Simulation summary

Task: estimate the rev-vdW-DF2 result for Sc6Se2Te7 [C2/m, No. 12].
Answer: atomic volume 28.6 Å³ per atom

Q: What does r²SCAN+D3(BJ) give for Sn5S7Se3 [P3m1] (P3m1 order with 20% unlike pairs)?
A: The atomic volume is 23.9 Å³ per atom.

Task: estimate the PET-OMAD-S (machine-learned potential) result for ZrW2TiSi4 [Pmm2, No. 25].
Answer: atomic volume 15.5 Å³ per atom

Task: estimate the DFT-PBEsol result for Sr2PbTiO6 [P4mm, No. 99].
Answer: atomic volume 14.1 Å³ per atom